When substitutional Pb on the Zn site in zincite (ZnO) (net magnetization 1 μB (q = +1), 0 μB (q = 0)) is calculated with r2SCAN meta-GGA, the mass-weighted displacement ΔQ between the charge states (+1/0) is 1.81 amu^½ Å and the largest displacement of an atom between the charge states (+1/0) is 0.20 Å.